DFT results

- WCr4 (I4/m), (110) face, t_film = 4.6 Å: r2SCAN meta-GGA distance between the film's outermost nuclei 3.359 Å
- CsAuH3 (I4/mmm), (100) face, t_film = 6.2 Å: HSE06 hybrid DFT distance between the film's outermost nuclei 5.575 Å, shortest distance between two atoms 1.628 Å
- YHOS (P21/m), (010) surface, 5.8 Å film: HSE06 hybrid DFT distance between the film's outermost nuclei 5.309 Å, shortest distance between two atoms 0.960 Å
- CsAlH2 (Cmcm), (100) face, t_film = 14.8 Å: HSE06 hybrid DFT distance between the film's outermost nuclei 14.31 Å, shortest distance between two atoms 1.659 Å
- Ba2OsH6 (Fm-3m), (111) face, t_film = 9.2 Å: HSE06 hybrid DFT distance between the film's outermost nuclei 6.837 Å, shortest distance between two atoms 1.736 Å
- CaZnPH (R-3m), (11-20) face, t_film = 8.0 Å: r2SCAN meta-GGA distance between the film's outermost nuclei 6.192 Å, shortest distance between two atoms 1.652 Å
- laurionite-type BaHOCl, (010) face, t_film = 9.5 Å: r2SCAN meta-GGA distance between the film's outermost nuclei 8.476 Å, shortest distance between two atoms 0.969 Å
- AcHO2 (P21/m), (100) face, t_film = 8.7 Å: HSE06 hybrid DFT distance between the film's outermost nuclei 8.439 Å, shortest distance between two atoms 0.959 Å
- ordered Ge2.5Si1.5C (Imm2), (100) face, t_film = 5.4 Å: r2SCAN meta-GGA (remark: doubtful: the cells may differ in a second way, such as a distortion that only some of them made, so their differences needn't come from the stated change) distance between the film's outermost nuclei 5.364 Å
- SrH2PbO2Br2 (Cm), (010) face, t_film = 4.0 Å: r2SCAN meta-GGA distance between the film's outermost nuclei 5.649 Å, shortest distance between two atoms 0.958 Å
- Hf4Rh3Zn (I4/mmm), (100) face, t_film = 6.9 Å: r2SCAN meta-GGA (remark: doubtful: the cells may differ in a second way, such as a distortion that only some of them made, so their differences needn't come from the stated change) distance between the film's outermost nuclei 5.494 Å
- YbIn3 (Pm-3m), (111) face, t_film = 10.5 Å: r2SCAN meta-GGA distance between the film's outermost nuclei 8.195 Å